Simulation summary

LDA (VWN) gives WSe2 (P63mc) (remark: doubtful: it includes the strain energy of another functional's geometry) a ΔE relative to 2H of 6.71 meV atom⁻¹.
HSE gives MoTe2 (P63mc) (remark: doubtful: it includes the strain energy of another functional's geometry) a ΔE relative to 2H of 5.53 meV atom⁻¹.